First-principles data

| Compound | Space group | Method | Remark | E_f [eV atom⁻¹] |
|---|---|---|---|---|
| Cd1 Ge1 Li2 O4 | C2/m, monoclinic | SevenNet-l3i5 (machine-learned potential) | - | -1.64 |
| Ag5 In4 Sn1 | Cm, monoclinic | LDA | doubtful: it includes the strain energy of another functional's geometry | 0.02 |